Task: estimate the SevenNet-l3i5 (machine-learned potential) result for InGaPAs (Pm).
Answer: lowest optical phonon at the zone centre (negative if imaginary) 61.27 cm⁻¹

Q: What does GGA-PBEsol give for NaZnP (P63/mmc)?
A: The lowest optical phonon at the zone centre (negative if imaginary) is 63.15 cm⁻¹.

Task: estimate the PET-OMat-S (machine-learned potential) result for Ga2Al5As2Sb5 (R3m) (-1.2% uniaxial strain along [0001]).
Answer: lowest optical phonon at the zone centre (negative if imaginary) 29.02 cm⁻¹

Q: What does r²SCAN give for SrCuYSe3 (P2_1/m)?
A: The lowest optical phonon at the zone centre (negative if imaginary) is 52.67 cm⁻¹, the mean lattice thermal conductivity at 300 K is 1.810 W/(m K) and the mean lattice thermal conductivity at 300 K with a single isotope of each element is 1.822 W/(m K).

Task: estimate the GGA-PBEsol result for ZrAuAl (P6_3mc).
Answer: lowest optical phonon at the zone centre (negative if imaginary) 90.22 cm⁻¹, resistivity from phonons at 300 K (in the basal plane) 35.21 μΩ cm, resistivity from phonons at 300 K (along c) 66.92 μΩ cm, electron-phonon coupling constant λ 0.205 and electrons' mean free path at 300 K 12.16 nm

Q: What does LDA give for L1₂-ordered Pt3Ag (-0.8% uniaxial deformation along [001])?
A: The lowest optical phonon at the zone centre (negative if imaginary) is 125.0 cm⁻¹.

Task: estimate the PET-OMat-S (machine-learned potential) result for ferroelectric LiNbO3 (R3c) (-0.5% biaxial strain in the (11-20) plane).
Answer: lowest optical phonon at the zone centre (negative if imaginary) 132.7 cm⁻¹

Task: estimate the HSE result for LiLuZn (P-62m).
Answer: lowest optical phonon at the zone centre (negative if imaginary) 80.89 cm⁻¹

Task: estimate the MEAM (force field) result for D022 VNi3 (I4/mmm) (-0.75% biaxial strain in the (001) plane).
Answer: lowest optical phonon at the zone centre (negative if imaginary) 97.37 cm⁻¹

Task: estimate the r²SCAN result for In2Al2P3As (R3m) (biaxially strained by -1.5% in the (0001) plane).
Answer: lowest optical phonon at the zone centre (negative if imaginary) 40.98 cm⁻¹

Task: estimate the GGA-PBEsol result for Lu6TeS12 (R-3) (with the lattice vectors of Sc6TeS12).
Answer: lowest optical phonon at the zone centre (negative if imaginary) 62.92 cm⁻¹

Q: What does r²SCAN give for Ba2AuAs (R3m)?
A: The lowest optical phonon at the zone centre (negative if imaginary) is 47.89 cm⁻¹, the mean lattice thermal conductivity at 300 K is 0.940 W/(m K), the lattice thermal conductivity across the c axis at 300 K is 1.050 W/(m K), the lattice thermal conductivity along the c axis at 300 K is 0.720 W/(m K) and the mean lattice thermal conductivity at 300 K with a single isotope of each element is 0.940 W/(m K).